{"compound": "M'-yttrium tantalate", "space_group": "#13", "method": "DFT-LDA", "remark": "doubtful: it includes the strain energy of another functional's geometry", "ΔE (vs. P-4m2 phase) [meV per atom]": -191.0}
{"compound": "GeZrO4", "space_group": "P21/c", "method": "GGA-PBEsol", "remark": "doubtful: it includes the strain energy of another functional's geometry", "ΔE (vs. P-4m2 phase) [meV per atom]": -146.9}
{"compound": "tetragonal ordered Cd0.5Zn0.5Te", "space_group": "#122", "method": "GGA-PBE", "ΔE (vs. P-4m2 phase) [meV per atom]": -8.02}
{"compound": "tetragonal HfNbO4", "space_group": "#88", "method": "GGA-PBEsol", "ΔE (vs. P-4m2 phase) [meV per atom]": 6.55}
{"compound": "tetragonal aluminium tantalate (AlTaO4)", "space_group": "#88", "method": "revTPSS", "remark": "doubtful: it includes the strain energy of another functional's geometry", "ΔE (vs. P-4m2 phase) [meV per atom]": -160.7}
{"compound": "BiNbO4", "space_group": "P-1", "method": "MACE-MPA-0+D3(BJ) (machine-learned potential)", "ΔE (vs. P-4m2 phase) [meV per atom]": -201.1}
{"compound": "monoclinic lutetium tantalate (LuTaO4)", "space_group": "#13", "method": "GGA-PBE", "remark": "doubtful", "ΔE (vs. P-4m2 phase) [meV per atom]": -186.1}
{"compound": "tetragonal HfSnO4", "space_group": "#88", "method": "GGA-PBEsol", "remark": "doubtful: it includes the strain energy of another functional's geometry", "ΔE (vs. P-4m2 phase) [meV per atom]": -21.08}
{"compound": "Hg2SeTe", "space_group": "P3m1", "method": "PET-OMat-S+D3(BJ) (machine-learned potential)", "ΔE (vs. P-4m2 phase) [meV per atom]": 6.74}
{"compound": "tetragonal ordered Hf0.5Zr0.5S2", "space_group": "#88", "method": "DFT-LDA", "remark": "doubtful: it includes the strain energy of another functional's geometry", "ΔE (vs. P-4m2 phase) [meV per atom]": -7.82}
{"compound": "trigonal ordered CdSe0.5Te0.5", "space_group": "#156", "method": "bond-order (force field)", "ΔE (vs. P-4m2 phase) [meV per atom]": 9.21}
{"compound": "rhombohedral ordered Cd0.5Zn0.5Se", "space_group": "#160", "method": "GGA-PBE", "remark": "doubtful: it includes the strain energy of another functional's geometry", "ΔE (vs. P-4m2 phase) [meV per atom]": 10.77}
{"compound": "wolframite-type scandium tantalate", "method": "LAK", "remark": "doubtful: it includes the strain energy of another functional's geometry", "ΔE (vs. P-4m2 phase) [meV per atom]": -180.6}
{"compound": "trigonal ordered Cd0.5Zn0.5O", "space_group": "#156", "method": "MACE-MPA-0 (machine-learned potential)", "ΔE (vs. P-4m2 phase) [meV per atom]": 19.34}
{"compound": "rhombohedral ordered ZnSe0.5Te0.5", "space_group": "#160", "method": "GGA-PBE", "remark": "doubtful: it includes the strain energy of another functional's geometry", "ΔE (vs. P-4m2 phase) [meV per atom]": 4.26}
{"compound": "monoclinic ordered Hf0.5Ti0.5O2", "space_group": "#14", "method": "GGA-PBE", "ΔE (vs. P-4m2 phase) [meV per atom]": -97.19}